3C-CSi, Fe_Si, 1 of 27 replaced / PBEsol (remark: doubtful) / calculated largest gap near EF 0.758 eV; vs measured: undoped CSi (β (cubic, diamond-type), F-43m): band gap = 2.2 eV
In8Te3Se3S2 in Pm, Zn substituting for In (site 7 of 8), 1 in 16 / HSE06+D3(BJ) / calculated largest gap near EF 0.884 eV / calculated energy of the lowest unoccupied state relative to the highest occupied state 0.000 eV